monoclinic PtSnS$_4$ in C2/m, No. 12 was studied in r²SCAN+rVV10, where its F$_{vib}$(50 K) equals 43 meV per atom, its F$_{vib}$(100 K) equals 41 meV per atom, its F$_{vib}$(200 K) equals 28 meV per atom, its F$_{vib}$(298 K) equals 5 meV per atom, its F$_{vib}$(600 K) equals -106 meV per atom and its F$_{vib}$(1000 K) equals -311 meV per atom.

MgZrPt2Bi2 in I-42d was studied in r²SCAN, where its F$_{vib}$(50 K) equals 23 meV per atom, its F$_{vib}$(100 K) equals 18 meV per atom, its F$_{vib}$(200 K) equals -6 meV per atom, its F$_{vib}$(298 K) equals -42 meV per atom, its F$_{vib}$(600 K) equals -194 meV per atom and its F$_{vib}$(1000 K) equals -457 meV per atom.

hexagonal FeInO$_3$ in P6$_3$/mmc, No. 194 was studied in r²SCAN+U, where its F$_{vib}$(50 K) equals 64 meV per atom, its F$_{vib}$(100 K) equals 63 meV per atom, its F$_{vib}$(200 K) equals 55 meV per atom, its F$_{vib}$(298 K) equals 39 meV per atom, its F$_{vib}$(600 K) equals -46 meV per atom and its F$_{vib}$(1000 K) equals -215 meV per atom.

monoclinic ordered CaSe$_{0.75}$S$_{0.25}$ in P2/c, No. 13 was studied in r²SCAN+rVV10, where its F$_{vib}$(50 K) equals 31 meV per atom, its F$_{vib}$(100 K) equals 27 meV per atom, its F$_{vib}$(200 K) equals 10 meV per atom, its F$_{vib}$(298 K) equals -19 meV per atom, its F$_{vib}$(600 K) equals -151 meV per atom and its F$_{vib}$(1000 K) equals -384 meV per atom.